Relaxed structures from a DFT study of Cd on Zn's site at the Zn core of the 30° Shockley partial in ZnTe (F-43m)

They can include metastable forms and reference structures, such as a clean host or a free molecule. Learned potentials proposed many of the starting structures, and made any amorphous part.

The defect in the dipole's cell (CdTe288Zn287), relaxed in r2SCAN:
576
Lattice="23.1802 -21.2111 1.0321 21.8721 21.2111 -1.1864 0 0 17.2967" pbc="T T T"
Te 11.878 10.102 -0.56
Zn 29.39 11.079 -0.53
Te 29.391 13.699 -0.494
Te 16.93 6.583 -0.386
Zn 26.925 7.537 -0.411
Te 19.411 10.125 -0.38
Te 26.908 10.168 -0.432
Zn 14.384 10.98 -0.448
Zn 21.906 11.019 -0.377
Te 14.415 13.653 -0.441
Te 21.922 13.667 -0.354
Zn 16.928 14.53 -0.365
Zn 24.42 14.57 -0.386
Zn 24.517 3.983 -0.265
Te 24.454 6.623 -0.349
Zn 19.422 7.472 -0.349
Te 24.46 17.211 -0.313
Zn 19.507 18.09 -0.266
Te 27.242 -0.451 -0.053
Zn 22.233 0.439 -0.066
Zn 29.657 0.542 -0.061
Zn 14.736 0.34 0.002
Te 24.91 -3.979 0.135
Zn 19.896 -3.095 0.11
Te 17.425 -3.983 0.171
Zn 27.394 -3.106 0.171
Te 30.057 -7.499 0.291
Te 15.008 -7.512 0.351
Zn 32.582 -6.663 0.408
Te 32.667 -3.978 0.418
Zn 12.474 -3.078 0.352
Zn 10.017 -6.623 0.587
Te 10.001 -4.021 0.64
Te 40.168 -4.021 0.743
Zn 35.181 -3.145 0.685
Zn 5.092 -3.087 0.808
Te 35.37 -0.451 0.949
Te 42.818 -0.462 0.901
Te 5.178 -0.441 0.929
Zn 2.734 0.458 1.028
Zn 40.361 0.452 0.956
Te 40.552 3.096 1.176
Zn 5.518 3.968 1.279
Zn 35.69 4.101 1.327
Te 35.676 6.71 1.401
Zn 33.171 0.727 1.536
Zn 8.107 7.456 1.488
Te 10.689 2.97 1.567
Te 33.181 3.287 1.59
Zn 30.653 7.597 1.609
Te 30.651 10.212 1.618
Zn 13.172 3.892 1.722
Te 13.154 6.565 1.677
Te 28.19 6.666 1.749
Te 15.65 10.114 1.724
Zn 25.652 11.048 1.738
Zn 28.155 14.588 1.684
Zn 28.219 4.04 1.831
Te 20.7 6.607 1.822
Zn 15.652 7.449 1.761
Zn 23.184 7.501 1.811
Te 23.164 10.144 1.783
Zn 18.151 10.998 1.778
Te 18.175 13.655 1.797
Te 25.66 13.684 1.765
Zn 20.68 14.548 1.814
Te 18.287 3.07 1.882
Te 25.782 3.091 1.908
Zn 20.765 3.959 1.905
Te 20.731 17.198 1.886
Zn 23.239 18.107 1.862
Zn 11.171 0.298 1.981
Te 23.506 -0.451 2.112
Te 30.97 -0.445 2.11
Zn 18.5 0.429 2.101
Zn 25.966 0.452 2.087
Te 16.054 -0.473 2.17
Te 26.154 -18.105 2.283
Zn 21.188 -17.21 2.308
Te 21.164 -3.979 2.285
Te 28.735 -3.971 2.341
Zn 16.167 -3.107 2.338
Zn 23.64 -3.096 2.279
Te 21.253 -14.566 2.388
Te 28.754 -14.581 2.407
Zn 23.762 -13.682 2.373
Te 23.777 -11.03 2.398
Zn 26.283 -10.16 2.419
Zn 18.784 -10.138 2.432
Te 18.75 -7.503 2.412
Te 26.271 -7.5 2.385
Zn 21.237 -6.622 2.367
Zn 28.777 -6.643 2.439
Zn 31.243 -3.124 2.438
Zn 16.309 -13.644 2.474
Te 31.302 -11.077 2.512
Te 16.289 -11.019 2.51
Zn 13.757 -6.642 2.529
Te 13.716 -4.028 2.482
Zn 33.815 -10.224 2.626
Te 33.838 -7.543 2.589
Zn 11.28 -10.136 2.676
Te 11.268 -7.522 2.721
Zn 36.352 -6.687 2.754
Te 36.425 -4.011 2.845
Zn 8.808 -3.098 2.845
Te 6.305 -3.996 2.945
Zn 38.953 -3.133 2.92
Te 8.86 -0.476 3.083
Te 39.096 -0.467 3.105
Zn 6.439 0.479 3.084
Zn 36.669 0.507 3.134
Zn 44.072 0.454 3.077
Te 1.476 -0.449 3.175
Te 6.777 3.107 3.445
Zn 39.356 4.017 3.353
Te 36.848 3.128 3.463
Zn 9.368 3.913 3.642
Zn 34.428 7.585 3.586
Te 9.354 6.583 3.675
Zn 31.886 4.133 3.773
Te 31.924 6.736 3.752
Zn 11.876 7.421 3.824
Te 11.888 10.103 3.775
Zn 29.39 11.08 3.795
Te 29.39 13.7 3.832
Te 14.509 3.045 3.94
Te 16.934 6.592 3.941
Zn 26.923 7.539 3.915
Te 19.412 10.128 3.944
Te 26.907 10.17 3.893
Zn 14.392 10.981 3.881
Zn 21.908 11.021 3.947
Te 14.423 13.651 3.891
Zn 24.421 14.571 3.937
Te 29.489 3.126 3.988
Zn 16.994 3.936 4.025
Te 24.452 6.624 3.975
Zn 19.426 7.476 3.977
Te 21.923 13.668 3.969
Zn 16.934 14.528 3.963
Te 24.461 17.212 4.007
Te 22.048 3.082 4.084
Zn 24.514 3.983 4.059
Zn 19.515 18.091 4.063
Zn 29.671 0.506 4.246
Te 12.355 -0.499 4.309
Te 19.778 -0.455 4.276
Te 27.242 -0.453 4.27
Zn 14.789 0.419 4.321
Zn 22.237 0.442 4.257
Te 24.938 -3.975 4.448
Zn 19.9 -3.096 4.439
Te 22.404 -18.109 4.461
Zn 24.927 -17.216 4.452
Te 24.999 -14.563 4.532
Te 22.503 -7.501 4.532
Zn 24.998 -6.628 4.536
Te 17.433 -3.991 4.501
Zn 27.43 -3.106 4.476
Te 17.522 -14.559 4.622
Zn 20.024 -13.671 4.559
Zn 27.52 -13.699 4.571
Te 20.027 -11.029 4.588
Te 27.54 -11.035 4.588
Zn 22.526 -10.148 4.559
Te 30.06 -7.507 4.618
Zn 17.493 -6.624 4.578
Te 32.59 -3.927 4.632
Zn 12.455 -3.106 4.634
Zn 30.059 -10.188 4.667
Zn 15.039 -10.144 4.686
Te 15.013 -7.522 4.68
Zn 32.567 -6.625 4.711
Te 12.538 -11.009 4.819
Zn 10.021 -6.641 4.906
Te 10.002 -4.031 4.979
Zn 35.129 -3.143 4.986
Te 40.179 -4.023 5.076
Zn 5.094 -3.089 5.125
Te 42.818 -0.462 5.229
Te 5.185 -0.442 5.237
Te 35.362 -0.452 5.271
Zn 2.74 0.46 5.344
Zn 40.361 0.453 5.284
Zn 10.045 0.298 5.407
Te 40.55 3.096 5.5
Zn 5.534 3.966 5.619
Zn 35.691 4.102 5.653
Te 35.677 6.711 5.725
Te 10.587 2.961 5.81
Zn 8.118 7.44 5.846
Zn 33.169 0.733 5.862
Te 33.181 3.291 5.917
Zn 30.653 7.594 5.93
Te 30.651 10.21 5.94
Te 13.131 6.508 6.004
Zn 28.145 14.583 6.01
Zn 13.137 3.805 6.057
Zn 28.225 4.026 6.143
Te 20.702 6.608 6.147
Te 28.192 6.655 6.068
Zn 15.628 7.422 6.089
Zn 23.185 7.501 6.135
Te 15.645 10.094 6.05
Te 23.162 10.143 6.108
Zn 18.146 10.987 6.104
Zn 25.649 11.046 6.062
Te 18.177 13.647 6.123
Te 25.653 13.68 6.089
Zn 20.681 14.544 6.139
Te 18.293 3.071 6.211
Te 25.782 3.089 6.229
Zn 20.769 3.961 6.232
Te 20.741 17.195 6.211
Zn 23.248 18.107 6.187
Te 23.506 -0.451 6.436
Te 30.969 -0.44 6.438
Zn 18.504 0.428 6.417
Zn 25.966 0.451 6.411
Te 16.057 -0.466 6.486
Te 26.163 -18.104 6.606
Zn 21.187 -17.209 6.633
Te 21.175 -3.977 6.607
Zn 16.152 -3.104 6.648
Zn 23.656 -3.097 6.594
Te 21.252 -14.565 6.712
Te 28.76 -14.583 6.738
Zn 23.76 -13.68 6.696
Te 23.777 -11.029 6.721
Zn 26.283 -10.157 6.742
Te 18.753 -7.502 6.738
Te 26.272 -7.499 6.708
Zn 21.241 -6.62 6.69
Te 28.734 -3.97 6.665
Zn 31.241 -3.12 6.724
Zn 16.31 -13.645 6.799
Te 31.305 -11.085 6.847
Te 16.292 -11.02 6.836
Zn 18.786 -10.137 6.757
Zn 13.753 -6.626 6.843
Zn 28.777 -6.639 6.76
Te 13.699 -4.012 6.798
Zn 33.809 -10.205 6.945
Te 33.828 -7.52 6.894
Zn 11.28 -10.133 7
Te 11.267 -7.518 7.049
Zn 36.346 -6.68 7.074
Te 36.401 -4.003 7.146
Zn 8.767 -3.062 7.15
Zn 38.937 -3.132 7.236
Te 6.287 -4.006 7.269
Te 39.09 -0.467 7.428
Zn 6.478 0.391 7.406
Zn 44.081 0.453 7.4
Te 8.871 -0.51 7.544
Te 1.487 -0.449 7.497
Zn 36.662 0.506 7.458
Zn 39.355 4.017 7.677
Te 6.762 3.054 7.781
Te 36.848 3.127 7.788
Zn 34.428 7.587 7.909
Zn 9.354 3.781 7.987
Te 9.363 6.503 8.016
Zn 31.884 4.136 8.097
Te 31.924 6.739 8.076
Zn 11.864 7.411 8.138
Te 11.883 10.095 8.085
Zn 29.39 11.079 8.117
Zn 26.924 7.537 8.232
Te 26.907 10.168 8.215
Zn 14.387 10.978 8.2
Te 14.42 13.65 8.207
Te 29.391 13.699 8.154
Te 14.494 3.006 8.269
Te 29.488 3.129 8.31
Zn 16.968 3.923 8.342
Te 16.93 6.582 8.264
Te 24.453 6.623 8.298
Zn 19.422 7.471 8.3
Te 19.412 10.125 8.27
Zn 21.907 11.019 8.272
Te 21.923 13.666 8.296
Zn 16.931 14.527 8.283
Zn 24.421 14.57 8.263
Te 24.462 17.211 8.337
Te 22.049 3.081 8.408
Zn 24.514 3.983 8.381
Zn 19.514 18.091 8.38
Te 12.339 -0.551 8.504
Te 19.77 -0.453 8.6
Te 27.241 -0.453 8.593
Zn 22.231 0.44 8.579
Zn 29.669 0.51 8.57
Zn 14.736 0.34 8.651
Te 22.406 -18.109 8.783
Zn 24.927 -17.216 8.772
Te 17.423 -3.983 8.817
Te 24.938 -3.976 8.771
Zn 19.893 -3.095 8.754
Zn 27.43 -3.106 8.8
Te 17.523 -14.56 8.947
Te 24.997 -14.563 8.854
Zn 20.025 -13.672 8.883
Zn 27.515 -13.693 8.892
Te 20.028 -11.03 8.913
Te 27.538 -11.031 8.911
Zn 22.527 -10.149 8.884
Te 22.504 -7.501 8.856
Te 30.058 -7.497 8.941
Zn 17.488 -6.617 8.9
Zn 25 -6.629 8.86
Te 32.589 -3.921 8.918
Zn 30.054 -10.173 8.986
Zn 15.037 -10.137 9.007
Te 15.008 -7.513 8.999
Zn 32.568 -6.62 9.029
Zn 12.473 -3.078 9.001
Te 12.539 -11.008 9.141
Zn 10.016 -6.624 9.235
Te 10.001 -4.021 9.288
Zn 35.128 -3.142 9.302
Te 40.178 -4.023 9.386
Zn 5.093 -3.087 9.457
Te 42.819 -0.462 9.548
Te 35.359 -0.45 9.597
Te 5.179 -0.441 9.578
Zn 40.361 0.453 9.604
Zn 2.735 0.458 9.677
Te 40.553 3.096 9.823
Zn 5.519 3.969 9.926
Zn 35.69 4.104 9.976
Te 35.676 6.713 10.049
Zn 8.108 7.457 10.135
Zn 33.166 0.736 10.186
Te 10.69 2.97 10.216
Te 33.18 3.294 10.241
Te 13.154 6.565 10.327
Zn 30.653 7.598 10.252
Te 30.65 10.213 10.264
Zn 28.155 14.588 10.332
Zn 13.173 3.892 10.372
Te 28.191 6.663 10.389
Zn 15.652 7.449 10.411
Te 15.65 10.115 10.374
Te 23.165 10.144 10.432
Zn 18.151 10.998 10.427
Zn 25.653 11.048 10.385
Te 18.176 13.655 10.447
Te 25.66 13.684 10.414
Te 18.287 3.07 10.531
Zn 28.22 4.037 10.46
Te 20.701 6.607 10.472
Zn 23.185 7.5 10.459
Zn 20.68 14.548 10.463
Te 20.732 17.198 10.535
Zn 23.24 18.107 10.512
Zn 11.171 0.298 10.63
Te 25.782 3.091 10.552
Zn 20.765 3.959 10.554
Zn 18.5 0.428 10.749
Zn 25.962 0.453 10.731
Te 16.054 -0.473 10.819
Te 23.503 -0.451 10.755
Te 30.964 -0.435 10.76
Te 26.154 -18.104 10.931
Te 21.163 -3.979 10.924
Zn 23.639 -3.097 10.906
Zn 21.189 -17.21 10.956
Te 21.253 -14.565 11.036
Zn 23.762 -13.682 11.021
Te 23.777 -11.03 11.046
Te 26.271 -7.5 11.034
Zn 21.237 -6.622 11.011
Te 28.732 -3.97 10.989
Zn 16.167 -3.106 10.986
Zn 31.238 -3.116 11.012
Te 28.755 -14.581 11.054
Zn 16.309 -13.643 11.122
Zn 26.284 -10.159 11.068
Zn 18.784 -10.138 11.079
Te 18.75 -7.502 11.058
Zn 28.776 -6.641 11.088
Te 13.716 -4.028 11.13
Te 31.302 -11.076 11.159
Te 16.289 -11.018 11.158
Te 33.835 -7.535 11.203
Zn 13.756 -6.642 11.176
Zn 33.814 -10.217 11.26
Zn 11.28 -10.136 11.323
Te 11.268 -7.522 11.368
Zn 36.348 -6.68 11.394
Te 36.423 -4.003 11.453
Zn 8.808 -3.098 11.494
Te 6.306 -3.996 11.594
Zn 38.952 -3.131 11.551
Te 8.861 -0.476 11.732
Zn 6.44 0.479 11.733
Zn 44.072 0.453 11.724
Te 39.093 -0.466 11.75
Te 1.476 -0.449 11.824
Zn 36.665 0.507 11.782
Zn 39.357 4.018 12
Te 6.777 3.107 12.093
Te 36.85 3.13 12.11
Zn 34.429 7.591 12.233
Zn 9.368 3.914 12.29
Te 9.354 6.585 12.323
Zn 31.885 4.147 12.418
Te 31.924 6.748 12.398
Te 11.883 10.112 12.417
Zn 29.391 11.08 12.442
Zn 11.875 7.429 12.47
Te 26.908 10.168 12.539
Zn 14.388 10.986 12.527
Te 14.416 13.657 12.534
Te 29.391 13.7 12.48
Te 14.51 3.046 12.589
Te 29.483 3.154 12.627
Te 16.934 6.592 12.59
Te 24.454 6.623 12.623
Zn 19.427 7.477 12.627
Zn 26.926 7.537 12.558
Te 19.412 10.129 12.594
Zn 21.908 11.021 12.596
Te 21.922 13.668 12.619
Zn 16.929 14.531 12.609
Zn 24.421 14.571 12.586
Te 22.05 3.081 12.732
Zn 16.995 3.937 12.675
Zn 24.516 3.983 12.705
Te 24.46 17.212 12.657
Zn 19.509 18.09 12.709
Te 19.779 -0.455 12.923
Te 27.234 -0.448 12.913
Zn 22.238 0.44 12.904
Zn 29.651 0.543 12.873
Te 12.356 -0.499 12.958
Zn 14.79 0.42 12.97
Te 22.404 -18.11 13.109
Zn 24.927 -17.217 13.1
Te 17.435 -3.99 13.147
Te 24.909 -3.98 13.084
Zn 19.903 -3.097 13.082
Zn 27.39 -3.103 13.1
Te 24.998 -14.565 13.18
Zn 20.024 -13.672 13.206
Zn 27.52 -13.701 13.219
Te 20.025 -11.03 13.236
Te 27.539 -11.038 13.236
Zn 22.523 -10.151 13.206
Te 22.497 -7.504 13.179
Zn 17.493 -6.623 13.225
Zn 24.991 -6.633 13.182
Te 32.649 -3.956 13.151
Te 17.522 -14.558 13.269
Zn 30.058 -10.187 13.315
Zn 15.04 -10.141 13.334
Te 15.014 -7.52 13.328
Te 30.059 -7.506 13.266
Zn 32.575 -6.639 13.336
Zn 12.456 -3.106 13.282
Te 12.539 -11.004 13.467
Zn 10.021 -6.64 13.554
Te 10.003 -4.03 13.627
Zn 35.152 -3.143 13.608
Te 40.171 -4.02 13.716
Zn 5.093 -3.089 13.774
Te 42.817 -0.462 13.875
Te 5.185 -0.443 13.885
Te 35.358 -0.447 13.918
Zn 40.36 0.452 13.929
Zn 2.74 0.459 13.993
Zn 10.045 0.299 14.055
Te 40.549 3.095 14.148
Zn 5.534 3.965 14.267
Zn 35.704 4.12 14.298
Te 35.683 6.725 14.373
Zn 33.185 0.779 14.497
Te 10.587 2.962 14.458
Zn 8.117 7.44 14.494
Te 33.191 3.331 14.562
Zn 30.654 7.598 14.58
Te 30.652 10.214 14.589
Zn 13.136 3.81 14.705
Te 13.129 6.514 14.651
Te 28.192 6.663 14.717
Zn 15.627 7.425 14.736
Te 15.641 10.098 14.698
Zn 25.651 11.044 14.71
Te 25.654 13.678 14.737
Zn 28.146 14.583 14.659
Zn 28.221 4.034 14.794
Te 20.703 6.607 14.795
Zn 23.187 7.5 14.783
Te 23.163 10.142 14.756
Zn 18.143 10.989 14.752
Te 18.172 13.65 14.77
Zn 20.678 14.545 14.787
Zn 23.243 18.106 14.836
Te 18.295 3.07 14.86
Te 25.783 3.09 14.878
Zn 20.771 3.96 14.88
Te 20.734 17.196 14.86
Te 16.059 -0.466 15.135
Te 23.506 -0.451 15.085
Te 30.951 -0.317 15.07
Zn 18.506 0.427 15.066
Zn 25.965 0.452 15.06
Zn 23.649 -3.097 15.242
Te 26.163 -18.105 15.255
Zn 21.185 -17.213 15.281
Zn 23.756 -13.688 15.344
Zn 21.239 -6.621 15.339
Te 21.17 -3.978 15.256
Te 28.596 -4.015 15.307
Zn 16.155 -3.104 15.296
Te 21.248 -14.569 15.36
Te 28.76 -14.584 15.387
Zn 16.316 -13.638 15.447
Te 23.767 -11.039 15.369
Zn 26.271 -10.176 15.39
Zn 18.787 -10.136 15.405
Te 18.752 -7.501 15.387
Te 26.248 -7.523 15.356
Zn 28.75 -6.671 15.406
Te 13.701 -4.011 15.447
Cd 31.251 -3.138 15.415
Te 31.304 -11.084 15.495
Te 16.293 -11.015 15.484
Te 33.824 -7.515 15.539
Zn 13.754 -6.625 15.491
Zn 33.808 -10.201 15.591
Zn 11.281 -10.131 15.648
Te 11.268 -7.516 15.697
Zn 36.343 -6.675 15.721
Te 36.399 -3.998 15.79
Zn 8.768 -3.062 15.798
Te 6.287 -4.007 15.918
Zn 38.935 -3.132 15.881
Zn 44.079 0.452 16.048
Te 39.091 -0.467 16.075
Te 1.486 -0.45 16.145
Zn 6.478 0.39 16.054
Zn 36.665 0.508 16.102
Te 8.871 -0.509 16.192
Zn 39.356 4.016 16.326
Te 6.762 3.054 16.43
Te 36.848 3.129 16.434
Zn 9.354 3.782 16.635
Zn 34.43 7.591 16.559
Zn 31.886 4.145 16.749
Te 9.362 6.504 16.664
Te 31.925 6.746 16.727
Zn 11.863 7.416 16.786
Te 14.494 3.007 16.916
Te 29.482 3.156 16.971
Zn 16.968 3.924 16.989
Te 22.051 3.08 17.058
Te 12.339 -0.55 17.152
Te 19.772 -0.453 17.25
Te 22.404 -18.111 17.432
Zn 24.926 -17.218 17.42
Te 24.995 -14.565 17.503
Zn 20.025 -13.673 17.532
Zn 27.514 -13.697 17.541
Zn 22.524 -10.152 17.533
Te 22.498 -7.505 17.506
Zn 17.489 -6.617 17.55
Zn 24.993 -6.633 17.51
Te 17.523 -14.56 17.595
Te 20.026 -11.031 17.562
Te 27.537 -11.035 17.559
Zn 30.052 -10.175 17.635
Zn 15.039 -10.135 17.657
Te 12.54 -11.005 17.791
